{"formula": "mono-Cl-terminated Si(100)-(2×1) (one Cl bonded to each dimer atom)", "case": "etch step (*Si)SiCl3 + Cl2(g) → *SiCl + SiCl4(g) (Cl2 breaking the last Si-Si back bond; once the site has reacted with 2 Cl2), 1.18 nm² surface cell", "xc": "RPBE//r2SCAN+rVV10", "remark": "not checked against measurements; includes the strain of a crowded layer", "ΔE (separated reactants → separated products) [eV]": -5.25}
{"formula": "splitting of adsorbed CH₃NCH₂ into adsorbed CH₃NCH and one hydrogen adatom on the silicon-terminated (101̄1) plane of hexagonal MoSi₂", "xc": "r2SCAN+rVV10//rev-vdW-DF2", "remark": "not checked against measurements", "ΔE_r (each adsorbed species calculated separately) [eV]": -0.12}